DFT results

r2SCAN predicts that H interstitial near the o-Hf0.5Zr0.5O2(100)/a-Al2O3 interface (0.1 Å into the amorphous Al2O3 from interface 1, bonded to 1 O at charge +1, bonded to 2 Al at charge -1, Fermi level at the VBM of orthorhombic Hf0.5Zr0.5O2, against H2 molecules) (remark: one site in one model; the H stays a proton, with its electrons on the stack's own atoms; not checked against measurements) has a defect formation energy in charge state 0 of 2.02 eV. HSE06 predicts that vacant O site near the boundary between non-crystalline HfO2 and non-crystalline Al2O3 (5.5 Å into a-HfO2 from interface 1, 3 Hf neighbors (EF = E_VBM of a-HfO2, μ set by O2 molecules)) (remark: one site in one model; not converged with the cell's size; not checked against measurements) has a defect formation energy in charge state +1 of 2.17 eV. rev-vdW-DF2 gives CH3CHOH on CH2CHCH2-precovered Ir(111) (2.9 CH2CHCH2/nm²) (surface cell area 1.03 nm²) (remark: this method missed its lab check on clean surfaces) a formation energy taking CH4(g), H2O(g) and H2(g) as reference states of 1.38 eV and a change in E_ads with respect to the pristine surface (positive = less strongly bound) of 0.24 eV. r2SCAN predicts that interstitial H near the interfaces of the Si(001)/SiO2/ZrO2 stack (0.7 Å into the amorphous SiO2 from interface 2, the first interface of SiO2 with ZrO2, bonded to 1 O at charge +1, bonded to 1 Si at charge -1, Fermi level at the VBM of Si, against H2 molecules) (remark: one site in one model; not checked against measurements) has a defect formation energy in charge state +1 of -0.16 eV. optB88-vdW//rev-vdW-DF2 predicts that adsorbed CH on the Al/Cu-terminated (001) facet of the η2 phase of CuAl (lattice parameters a > c > b) (remark: the same calculation in rev-vdW-DF2 missed its lab check) has a formation energy ΔEf with respect to gaseous CH4 and H2 of 1.30 eV. r2SCAN predicts that In substituting for P near the pseudomorphic In0.5Ga0.5As/InP(001) interface (2.1 Å into the InP from interface 1, at a site bonded to 4 In, Fermi level at the VBM of In0.5Ga0.5As, against tetragonal In and black P) (remark: one site in one model; not checked against measurements) has a defect formation energy in charge state +2 of 3.00 eV, a defect formation energy in charge state +1 of 2.73 eV, a defect formation energy in charge state 0 of 2.72 eV, a defect formation energy in charge state -1 of 3.00 eV and a defect formation energy in charge state -2 of 3.70 eV. r²SCAN+rVV10//rev-vdW-DF2 gives CHOH adsorbed on a (110) molybdenum surface already carrying 2.3 acetylacetonate groups per square nanometer (1.75 nm² cell, acac: acetylacetonate) (remark: the same calculation in rev-vdW-DF2 missed its lab check on clean surfaces; the layer has a lower arrangement that the search missed) a formation energy taking CH4(g), H2O(g) and H2(g) as reference states of 1.16 eV. r2SCAN gives interstitial O in amorphous In-Ga-Zn oxide (In:Ga:Zn = 3:1:1) (at a site where it rests at charge 0 as a peroxide ion, with O bonded to Zn at 1.99 Å, In at 2.18 Å, and O bonded to In at 2.15 Å, In at 2.24 Å, In at 2.64 Å, Fermi level at the conduction band minimum, against ½O2) (remark: a learned potential made the glass; not checked against measurements, and a related check on crystals missed; one site in one model) a formation energy in charge state 0 of 0.45 eV.